formula  space group  functional  result
Mg2TaPd3Sb3  Cc, no. 9  r2SCAN meta-GGA  calculated lowest direct bandgap 0.66 eV; calculated band gap including spin-orbit coupling 0.46 eV
BaPd2P3  P21/c, no. 14  HSE06 hybrid DFT  calculated lowest direct bandgap 0.35 eV; calculated band gap including spin-orbit coupling 0.28 eV; calculated lowest direct energy gap with spin–orbit effects 0.35 eV
NiCoCl4  P2/m, no. 10  HSE06 hybrid DFT  calculated lowest direct bandgap 4.17 eV
BaLaGa3O7  Cmm2, no. 35  HSE06 hybrid DFT  calculated lowest direct bandgap 5.12 eV; calculated band gap including spin-orbit coupling 5.11 eV